crystal	symmetry	case	method	result
Cu2In3Ga	P-4m2	-	DFT (PBEsol)	mean atomic volume 19.4 Å^3/atom
La2GaAlO6	P2_1/c, monoclinic	temperature: 400	DFT (r2SCAN)	κ_L along c at 400 K (r2SCAN-BTE) 4.33 W/(m K)